Computed values

a mean-field microkinetic model on rev-vdW-DF2 (worse than guessing on published processes) gives Ru thermal ALD process RuCp2/H2 on Ru(0001) (doses: 10 Pa for 2 s then 100 Pa for 10 s, with 5 s purges) (remark: this model missed its lab check; the model has no sink for the precursor's carbon, so any that stays limits growth; no growth of Ru, with solid C favoured; that may be false, as this functional puts deposition too far uphill) a net areal density of Ru atoms added per cycle at 100 °C of 0.00 atoms/nm², a net areal density of Ru atoms added per cycle at 200 °C of 0.00 atoms/nm², a net areal density of Ru atoms added per cycle at 300 °C of 0.00 atoms/nm² and a net areal density of Ru atoms added per cycle at 400 °C of 0.14 atoms/nm².

a mean-field microkinetic model on rev-vdW-DF2 (worse than guessing on published processes) gives thermally driven ALD of RuSi (pulse order: Ru(CO)5, Si2H6) on the CsCl-type RuSi(110) surface terminated by ruthenium and silicon (doses: 10 Pa for 2 s then 100 Pa for 10 s, with 5 s purges) (remark: this model missed its lab check; growth from the precursor alone may be false; the model has no sink for the precursor's carbon, so any that stays limits growth; unlimited, CVD-like growth from an endless supply of gas, off the film's composition, with solid SiC favoured) a net areal density of Ru atoms added per cycle at 100 °C of 1.3 atoms/nm² and a net areal density of Si atoms added per cycle at 100 °C of 1.9 atoms/nm².